Crystal & Case & Theory & Mean bond length from Ge to hydroxide [Å] & Mean number of hydrogen bonds donated to the outer waters & Mean number of hydrogen bonds accepted from the outer waters \\
\hline
aqueous [Ge(OH)4] & tetrahedral, singlet & B3LYP-D4/C-PCM with 12 explicit outer waters & 1.773 & 4 & 4.3 \\